crystal; space group; system; functional; result
Ca2PtAu3; R-3m; -; r²SCAN-L; theoretical band-gap energy 0.00 eV
Sc₂AuIn; P4/mmm, no. 123; at 2 GPa; HSE06 hybrid DFT; lowest optical phonon frequency at Γ (imaginary shown as negative) 73.15 cm^-1